At the DFT-PBEsol level, KIF2 (space group R-3m) shows a volumetric mass density of 3.620 g/cm^3, an average nearest-neighbor distance ⟨dNN⟩ of 2.223 Å, an a-axis length of 5.883 Å, a c of 9.367 Å and a mean K-site bond distance (CN = 2) of 2.580 Å. At the DFT-PBEsol level, tetragonal Sn2CGe (space group P-4m2) shows a volumetric mass density of 6.219 g/cm^3, an average nearest-neighbor distance ⟨dNN⟩ of 2.376 Å, an a-axis length of 3.933 Å, a c of 11.12 Å and an average distance from the Sn site to its first coordination shell of 2.366 Å. At the DFT-PBE level, tetragonal SrHfSb2S2 (space group P4mm) shows a volumetric mass density of 6.436 g/cm^3, an average nearest-neighbor distance ⟨dNN⟩ of 2.759 Å, an a-axis length of 4.085 Å, a c of 8.872 Å and an average distance from the S site to its first coordination shell of 3.262 Å. According to DFT-PBE, orthorhombic Cd3CTe (space group Pmmm) has a volumetric mass density of 6.768 g/cm^3, an average nearest-neighbor distance ⟨dNN⟩ of 2.438 Å, an a-axis length of 3.830 Å, a unit-cell parameter b of 4.329 Å, a c of 7.056 Å and a mean Te-site bond distance (CN = 4) of 2.929 Å. At the DFT-PBEsol level, hcp Lu shows a volumetric mass density of 10.53 g/cm^3, an average nearest-neighbor distance ⟨dNN⟩ of 3.338 Å, an a-axis length of 3.449 Å, a c of 5.358 Å and a mean Lu-site bond distance (CN = 12) of 3.394 Å. As measured, Lu (P63/mmc) has a density of 9.85 g/cm³ (hcp, 293 K) and a = 3.505, c = 5.549 Å (hcp, 297 K). According to DFT-PBEsol, Mn6RuPtC2 (space group P4/mmm) (remark: doubtful) has a volumetric mass density of 9.929 g/cm^3, an average nearest-neighbor distance ⟨dNN⟩ of 2.039 Å, an a-axis length of 3.751 Å, a c of 7.724 Å and a mean C-site bond distance (CN = 6) of 1.899 Å. According to DFT-PBE, monoclinic ScBAs2 (space group Cm) has a volumetric mass density of 4.868 g/cm^3, an average nearest-neighbor distance ⟨dNN⟩ of 2.241 Å, an a-axis length of 15.41 Å, a unit-cell parameter b of 3.456 Å, a c of 8.255 Å and a lattice parameter β (conventional cell) of 106.8 °. According to DFT-PBE, Cs2BiVO4 (space group C2) has a volumetric mass density of 4.810 g/cm^3, an average nearest-neighbor distance ⟨dNN⟩ of 2.196 Å, an a-axis length of 8.407 Å, a c of 5.811 Å, a lattice parameter β (conventional cell) of 124.0 ° and a mean V-site bond distance (CN = 4) of 1.899 Å. According to DFT-PBEsol, CsCl-type TiRu (+2% axial strain in the [001] direction) has a volumetric mass density of 8.670 g/cm^3, an average nearest-neighbor distance ⟨dNN⟩ of 2.646 Å, a d_min(Ru–first shell) of 2.646 Å, a longest Ru–neighbour distance in the first coordination sphere of 2.646 Å and an avg. transverse strain εT of -0.483 %. At the DFT-PBE level, monoclinic FeMoPPb (space group Pm) shows a volumetric mass density of 9.716 g/cm^3, an average nearest-neighbor distance ⟨dNN⟩ of 2.416 Å, an a-axis length of 6.370 Å, a unit-cell parameter b of 3.204 Å, a c of 6.532 Å and a lattice parameter β (conventional cell) of 90.33 °. At the rev-vdW-DF2 level, CsCl-type PbSe shows a volumetric mass density of 8.990 g/cm^3, an average nearest-neighbor distance ⟨dNN⟩ of 3.250 Å, an a-axis length of 3.753 Å and a shortest distance between lead and a neighbouring atom of 3.250 Å. Measurements on PbSe (Fm-3m) find a density of 8.15 g/cm³ (300 K). According to DFT-PBEsol, trigonal VTiN2 (space group P-3m1) has a volumetric mass density of 5.789 g/cm^3, an average nearest-neighbor distance ⟨dNN⟩ of 2.084 Å, an a-axis length of 2.834 Å, a c of 5.231 Å and a mean Ti-site bond distance (CN = 6) of 2.117 Å. According to DFT-PBEsol, monoclinic Ti2RuSeS2 (space group C2) has a volumetric mass density of 6.282 g/cm^3, an average nearest-neighbor distance ⟨dNN⟩ of 2.411 Å, an a-axis length of 7.249 Å, a unit-cell parameter b of 5.678 Å, a c of 4.557 Å and a lattice parameter β (conventional cell) of 106.7 °. According to PBE+D3(BJ), tetragonal Ca3AsBiO7 (space group I4mm) has a volumetric mass density of 4.922 g/cm^3, an average nearest-neighbor distance ⟨dNN⟩ of 2.093 Å, an a-axis length of 4.069 Å, a c of 21.04 Å and a mean Bi-site bond distance (CN = 6) of 2.127 Å. At the DFT-PBEsol level, La2Ti2O7 pyrochlore shows a volumetric mass density of 5.788 g/cm^3, an average nearest-neighbor distance ⟨dNN⟩ of 2.055 Å, an a-axis length of 10.37 Å and a mean La-site bond distance (CN = 8) of 2.506 Å. Experiment gives La2Ti2O7 (monoclinic layered perovskite, P21) a density of 5.78 g/cm³ (theoretical density from unit cell). At the DFT-PBE level, orthorhombic NaLaTi2S6 (space group Amm2) shows a volumetric mass density of 3.402 g/cm^3, an average nearest-neighbor distance ⟨dNN⟩ of 2.427 Å, an a-axis length of 9.400 Å, a unit-cell parameter b of 6.715 Å, a c of 6.959 Å and a mean S-site bond distance (CN = 2) of 2.420 Å.